Calculations on ordered In<sub>0.5</sub>Al<sub>0.5</sub>P (space group P-4m2, No. 115) with r2SCAN meta-GGA yield a ρ of 3.677 g/cm3, an average nearest-neighbor distance of 2.443 angstrom, a cell parameter a of 4.018 angstrom, a c-axis length of 11.40 angstrom and a mean distance d<sub>avg</sub> of the 4 nearest atoms from the P site of 2.465 angstrom.